## a-InGaZnO (In:Ga:Zn = 1:3:6), O atom (neighbours Zn at 1.91 Å (which has 4 O), Zn at 1.96 Å (4 O), Zn at 1.97 Å (4 O), Zn at 2.09 Å (5 O)), defect-free, quenched sample 4, 1 eV broadening, energy scale calibrated to ZnO's measured peak
r²SCAN with a full core hole results
remark: such values missed their lab check; a learned potential made the glass
onset of the O K-edge absorption (where the cross-section reaches 0.25 Mb): 532.19 eV
centroid of the O K-edge absorption (over 528 to 548 eV): 538.48 eV
peak energy of the O K-edge absorption (1st of 2 peaks): 536.2 eV
peak energy of the O K-edge absorption (2nd of 2 peaks): 541.5 eV

## InGaZnO4 in a low-density amorphous state at 4.75 g/cm³, O atom (neighbours Ga at 1.85 Å (which has 4 O), Zn at 1.96 Å (4 O), In at 2.04 Å (5 O)), defect-free, quenched sample 4, 1 eV broadening, energy scale calibrated to ZnO's measured peak
r²SCAN with half a core hole results
remark: such values missed their lab check; a learned potential made the glass
onset of the O K-edge absorption (where the cross-section reaches 0.25 Mb): 531.51 eV
centroid of the O K-edge absorption (over 528 to 548 eV): 538.74 eV
peak energy of the O K-edge absorption (1st of 2 peaks): 536.1 eV
peak energy of the O K-edge absorption (2nd of 2 peaks): 541.4 eV

## a-InGaZnO (In:Ga:Zn = 10:1:1), O atom (neighbours Zn at 1.94 Å (which has 4 O), In at 2.03 Å (4 O), In at 2.03 Å (6 O)), defect-free, quenched sample 4, rearranged to a lower form, 1 eV broadening, energy scale calibrated to ZnO's measured peak
LAK with a full core hole on r²SCAN geometries results
remark: such values missed their lab check; a learned potential made the glass
onset of the O K-edge absorption (where the cross-section reaches 0.25 Mb): 531.17 eV
centroid of the O K-edge absorption (over 528 to 548 eV): 538.25 eV
peak energy of the O K-edge absorption (1st of 3 peaks): 532.7 eV
peak energy of the O K-edge absorption (2nd of 3 peaks): 535.8 eV
peak energy of the O K-edge absorption (3rd of 3 peaks): 547.3 eV

## amorphous In-Ga-Zn oxide (In:Ga:Zn = 3:1:1), O atom (neighbours In at 2.08 Å (which has 6 O), In at 2.17 Å (5 O), In at 2.18 Å (4 O); 2.82 Å from the defect) at an O vacancy (charge 0; the missing O was bonded to 3 In; nearest metals In at 1.9 Å, In at 1.9 Å, In at 2.0 Å, Ga at 3.5 Å and In at 3.8 Å), 1 eV broadening, energy scale calibrated to ZnO's measured peak
r²SCAN with a full core hole results
remark: such values missed their lab check; a learned potential made the glass
onset of the O K-edge absorption (where the cross-section reaches 0.25 Mb): 530.22 eV
centroid of the O K-edge absorption (over 528 to 548 eV): 538.27 eV
peak energy of the O K-edge absorption (1st of 4 peaks): 532.3 eV
peak energy of the O K-edge absorption (2nd of 4 peaks): 538.4 eV
peak energy of the O K-edge absorption (3rd of 4 peaks): 542.1 eV
peak energy of the O K-edge absorption (4th of 4 peaks): 545.1 eV

## Ga2O3 in the amorphous phase, O atom (neighbours Ga at 1.88 Å (which has 4 O), Ga at 1.89 Å (4 O), Ga at 1.95 Å (5 O); 1.97 Å from the defect) at an O vacancy (charge +2; the missing O was bonded to 2 Ga; nearest metals Ga at 2.4 Å, Ga at 2.7 Å, Ga at 3.0 Å, Ga at 3.3 Å and Ga at 3.5 Å), 1 eV broadening, energy scale calibrated to ZnO's measured peak
r²SCAN with half a core hole results
remark: such values missed their lab check; a learned potential made the glass
onset of the O K-edge absorption (where the cross-section reaches 0.25 Mb): 533.03 eV
centroid of the O K-edge absorption (over 528 to 548 eV): 539.41 eV
peak energy of the O K-edge absorption (1st of 3 peaks): 534.6 eV
peak energy of the O K-edge absorption (2nd of 3 peaks): 539.5 eV
peak energy of the O K-edge absorption (3rd of 3 peaks): 543.6 eV

## a-InGaZnO (In:Ga:Zn = 1:3:2), O atom (neighbours Ga at 1.85 Å (which has 4 O), Ga at 1.99 Å (4 O), Zn at 1.99 Å (4 O), In at 2.37 Å (5 O); 2.45 Å from the defect) at an O vacancy (charge 0; the missing O was bonded to 2 In and 1 Ga; nearest metals In at 1.6 Å, Ga at 1.9 Å, In at 2.0 Å, Ga at 3.2 Å and Ga at 3.2 Å), 1 eV broadening, energy scale calibrated to ZnO's measured peak
r²SCAN with a full core hole results
remark: such values missed their lab check; a learned potential made the glass
onset of the O K-edge absorption (where the cross-section reaches 0.25 Mb): 531.83 eV
centroid of the O K-edge absorption (over 528 to 548 eV): 538.55 eV
peak energy of the O K-edge absorption (1st of 2 peaks): 536.6 eV
peak energy of the O K-edge absorption (2nd of 2 peaks): 545.5 eV

## amorphous indium gallium oxide with an atomic In:Ga ratio of 1:1, hydroxyl's O at interstitial H (charge +1)
r²SCAN with a full core hole results
remark: such values missed their lab check; a learned potential made the glass; some sites include a lasting rearrangement of the glass
onset of the O K-edge absorption (where the cross-section reaches 0.25 Mb, with 1 eV broadening, calibrated to ZnO's measured peak, mean over 16 sites): 533.35 eV
onset of the O K-edge absorption (where the cross-section reaches 0.25 Mb, with 1 eV broadening, calibrated to ZnO's measured peak, lowest of 16 sites): 532.55 eV
onset of the O K-edge absorption (where the cross-section reaches 0.25 Mb, with 1 eV broadening, calibrated to ZnO's measured peak, highest of 16 sites): 534.03 eV
scatter (1σ) of the onset of the O K-edge absorption (over 16 sites): 0.41 eV
onset of the O K-edge absorption (where the cross-section reaches 0.25 Mb, with 1 eV broadening, calibrated to ZnO's measured peak, mean over the 3 sites where it's bonded to 2 In): 532.90 eV
onset of the O K-edge absorption (where the cross-section reaches 0.25 Mb, with 1 eV broadening, calibrated to ZnO's measured peak, mean over the 5 sites where it's bonded to 2 In and 1 Ga): 533.72 eV

## a-InGaZnO (In:Ga:Zn = 5:1:6), O atom (neighbours Ga at 1.85 Å (which has 4 O), Zn at 2.03 Å (4 O), In at 2.12 Å (5 O); 3.22 Å from the defect) at an O vacancy (charge 0; the missing O was bonded to 3 In; nearest metals In at 1.3 Å, In at 2.2 Å, In at 3.0 Å, Zn at 3.3 Å and In at 3.3 Å), 1 eV broadening, energy scale calibrated to ZnO's measured peak
LAK with a full core hole on r²SCAN geometries results
remark: such values missed their lab check; a learned potential made the glass; includes a lasting rearrangement of the glass
onset of the O K-edge absorption (where the cross-section reaches 0.25 Mb): 531.72 eV
centroid of the O K-edge absorption (over 528 to 548 eV): 538.12 eV
peak energy of the O K-edge absorption (1st of 4 peaks): 533.6 eV
peak energy of the O K-edge absorption (2nd of 4 peaks): 537.3 eV
peak energy of the O K-edge absorption (3rd of 4 peaks): 539.5 eV
peak energy of the O K-edge absorption (4th of 4 peaks): 544.2 eV

## amorphous In-Ga-Zn oxide (In:Ga:Zn = 1:1:2), O atom (of those within 4 Å) whose 1s level changes most at an O vacancy (charge 0)
r²SCAN with half a core hole results
remark: such values missed their lab check; a learned potential made the glass; some sites may ionize in a larger cell; some sites aren't minima in HSE06; some sites include a lasting rearrangement of the glass
onset of the O K-edge absorption (where the cross-section reaches 0.25 Mb, with 1 eV broadening, calibrated to ZnO's measured peak, mean over 16 sites): 531.73 eV
onset of the O K-edge absorption (where the cross-section reaches 0.25 Mb, with 1 eV broadening, calibrated to ZnO's measured peak, lowest of 16 sites): 530.56 eV
onset of the O K-edge absorption (where the cross-section reaches 0.25 Mb, with 1 eV broadening, calibrated to ZnO's measured peak, highest of 16 sites): 532.63 eV
scatter (1σ) of the onset of the O K-edge absorption (over 16 sites): 0.55 eV
centroid of the O K-edge absorption (over 528 to 548 eV, with 1 eV broadening, calibrated to ZnO's measured peak, mean over 16 sites): 538.65 eV
centroid of the O K-edge absorption (over 528 to 548 eV, with 1 eV broadening, calibrated to ZnO's measured peak, lowest of 16 sites): 538.15 eV

## amorphous In2O3, O atom (neighbours In at 2.23 Å (which has 6 O), In at 2.24 Å (6 O), In at 2.25 Å (6 O)), defect-free, quenched sample 4, 1 eV broadening, energy scale calibrated to ZnO's measured peak
r²SCAN with half a core hole results
remark: such values missed their lab check; a learned potential made the glass
onset of the O K-edge absorption (where the cross-section reaches 0.25 Mb): 530.72 eV
centroid of the O K-edge absorption (over 528 to 548 eV): 537.58 eV
peak energy of the O K-edge absorption (1st of 3 peaks): 532.5 eV
peak energy of the O K-edge absorption (2nd of 3 peaks): 538.3 eV
peak energy of the O K-edge absorption (3rd of 3 peaks): 544.2 eV

## a-InGaZnO (In:Ga:Zn = 2:1:1), O atom (of a hydroxyl; neighbours Zn at 1.98 Å (which has 5 O), In at 2.06 Å (5 O); H at 0.985 Å; 0.98 Å from the defect) at interstitial H (charge +1; as a hydroxyl; nearest metals Zn at 2.5 Å, In at 2.5 Å, In at 2.6 Å, Ga at 2.7 Å and In at 3.1 Å), 1 eV broadening, energy scale calibrated to ZnO's measured peak
LAK with a full core hole on r²SCAN geometries results
remark: such values missed their lab check; a learned potential made the glass
onset of the O K-edge absorption (where the cross-section reaches 0.25 Mb): 532.95 eV
centroid of the O K-edge absorption (over 528 to 548 eV): 539.59 eV
peak energy of the O K-edge absorption (the only peak): 538.3 eV

## amorphous indium zinc oxide with an atomic In:Zn ratio of 1:1, O atom (neighbours Zn at 1.95 Å (which has 4 O), In at 2.05 Å (5 O), In at 2.11 Å (6 O)), defect-free, quenched sample 1, 1 eV broadening, energy scale calibrated to ZnO's measured peak
LAK with a full core hole on r²SCAN geometries results
remark: such values missed their lab check; a learned potential made the glass
onset of the O K-edge absorption (where the cross-section reaches 0.25 Mb): 531.35 eV
centroid of the O K-edge absorption (over 528 to 548 eV): 538.57 eV
peak energy of the O K-edge absorption (1st of 3 peaks): 533.2 eV
peak energy of the O K-edge absorption (2nd of 3 peaks): 537.5 eV
peak energy of the O K-edge absorption (3rd of 3 peaks): 545.6 eV

## amorphous indium zinc oxide with an atomic In:Zn ratio of 1:3, O atom (neighbours Zn at 1.96 Å (which has 4 O), Zn at 1.97 Å (4 O), Zn at 2.04 Å (4 O), In at 2.10 Å (6 O)), defect-free, quenched sample 3, 1 eV broadening, energy scale calibrated to ZnO's measured peak
LAK with a full core hole on r²SCAN geometries results
remark: such values missed their lab check; a learned potential made the glass
onset of the O K-edge absorption (where the cross-section reaches 0.25 Mb): 531.81 eV
centroid of the O K-edge absorption (over 528 to 548 eV): 538.59 eV
peak energy of the O K-edge absorption (1st of 3 peaks): 536.8 eV
peak energy of the O K-edge absorption (2nd of 3 peaks): 539.1 eV
peak energy of the O K-edge absorption (3rd of 3 peaks): 545.1 eV

## a-InGaZnO (In:Ga:Zn = 5:1:3), random O atom, defect-free
r²SCAN with half a core hole results
remark: such values missed their lab check; a learned potential made the glass
onset of the O K-edge absorption (where the cross-section reaches 0.25 Mb, with 1 eV broadening, calibrated to ZnO's measured peak, mean over 32 sites): 531.63 eV
onset of the O K-edge absorption (where the cross-section reaches 0.25 Mb, with 1 eV broadening, calibrated to ZnO's measured peak, lowest of 32 sites): 530.79 eV
onset of the O K-edge absorption (where the cross-section reaches 0.25 Mb, with 1 eV broadening, calibrated to ZnO's measured peak, highest of 32 sites): 533.13 eV
scatter (1σ) of the onset of the O K-edge absorption (over 32 sites): 0.50 eV
onset of the O K-edge absorption (where the cross-section reaches 0.25 Mb, with 1 eV broadening, calibrated to ZnO's measured peak, mean over the 3 sites where it's bonded to 2 In and 1 Ga): 531.92 eV
onset of the O K-edge absorption (where the cross-section reaches 0.25 Mb, with 1 eV broadening, calibrated to ZnO's measured peak, mean over the 3 sites where it's bonded to 2 In, 1 Ga and 1 Zn): 532.17 eV

## a-InGaZnO (In:Ga:Zn = 4:2:3), O atom (neighbours Zn at 1.89 Å (which has 4 O), Zn at 1.96 Å (4 O), In at 2.05 Å (4 O), In at 2.62 Å (6 O); 1.84 Å from the defect) at an O vacancy (charge +2; the missing O was bonded to 2 In, 1 Ga and 1 Zn; nearest metals Zn at 2.0 Å, In at 2.2 Å, Ga at 2.3 Å, In at 2.6 Å and Zn at 3.1 Å), 1 eV broadening, energy scale calibrated to ZnO's measured peak
r²SCAN with a full core hole results
remark: such values missed their lab check; a learned potential made the glass
onset of the O K-edge absorption (where the cross-section reaches 0.25 Mb): 531.28 eV
centroid of the O K-edge absorption (over 528 to 548 eV): 538.24 eV
peak energy of the O K-edge absorption (1st of 3 peaks): 534.3 eV
peak energy of the O K-edge absorption (2nd of 3 peaks): 536.2 eV
peak energy of the O K-edge absorption (3rd of 3 peaks): 539.7 eV

## a-InGaZnO (In:Ga:Zn = 1:1:4), O atom (neighbours Zn at 1.96 Å (which has 4 O), Zn at 1.98 Å (4 O), Zn at 2.02 Å (4 O), Zn at 2.07 Å (5 O)), defect-free, quenched sample 4, 1 eV broadening, energy scale calibrated to ZnO's measured peak
LAK with a full core hole on r²SCAN geometries results
remark: such values missed their lab check; a learned potential made the glass
onset of the O K-edge absorption (where the cross-section reaches 0.25 Mb): 531.84 eV
centroid of the O K-edge absorption (over 528 to 548 eV): 538.45 eV
peak energy of the O K-edge absorption (1st of 3 peaks): 534.5 eV
peak energy of the O K-edge absorption (2nd of 3 peaks): 537.9 eV
peak energy of the O K-edge absorption (3rd of 3 peaks): 544.2 eV

## a-InGaZnO (In:Ga:Zn = 1:2:1), O atom (neighbours Ga at 1.90 Å (which has 4 O), Zn at 1.90 Å (4 O), In at 2.10 Å (6 O), In at 2.47 Å (6 O)), defect-free, quenched sample 3, 1 eV broadening, energy scale calibrated to ZnO's measured peak
r²SCAN with half a core hole results
remark: such values missed their lab check; a learned potential made the glass
onset of the O K-edge absorption (where the cross-section reaches 0.25 Mb): 532.24 eV
centroid of the O K-edge absorption (over 528 to 548 eV): 539.03 eV
peak energy of the O K-edge absorption (1st of 2 peaks): 534.5 eV
peak energy of the O K-edge absorption (2nd of 2 peaks): 539.6 eV

## a-InGaZnO (In:Ga:Zn = 4:1:1), O atom (neighbours Zn at 1.99 Å (which has 4 O), Ga at 2.10 Å (6 O), In at 2.16 Å (6 O), In at 2.23 Å (5 O)), defect-free, quenched sample 4, 1 eV broadening, energy scale calibrated to ZnO's measured peak
LAK with a full core hole on r²SCAN geometries results
remark: such values missed their lab check; a learned potential made the glass
onset of the O K-edge absorption (where the cross-section reaches 0.25 Mb): 531.67 eV
centroid of the O K-edge absorption (over 528 to 548 eV): 538.16 eV
peak energy of the O K-edge absorption (1st of 2 peaks): 534.3 eV
peak energy of the O K-edge absorption (2nd of 2 peaks): 539.7 eV

## a-InGaZnO (In:Ga:Zn = 3:1:2), O atom (of a hydroxyl; neighbours Zn at 2.14 Å (which has 5 O), In at 2.15 Å (6 O), In at 2.57 Å (6 O); H at 0.979 Å; 0.98 Å from the defect) at interstitial H (charge +1; as a hydroxyl; nearest metals Zn at 2.4 Å, In at 2.5 Å, In at 2.7 Å, Ga at 3.0 Å and In at 3.0 Å), 1 eV broadening, energy scale calibrated to ZnO's measured peak
r²SCAN with a full core hole results
remark: such values missed their lab check; a learned potential made the glass
onset of the O K-edge absorption (where the cross-section reaches 0.25 Mb): 532.97 eV
centroid of the O K-edge absorption (over 528 to 548 eV): 539.06 eV
peak energy of the O K-edge absorption (1st of 3 peaks): 535.3 eV
peak energy of the O K-edge absorption (2nd of 3 peaks): 539.0 eV
peak energy of the O K-edge absorption (3rd of 3 peaks): 547.1 eV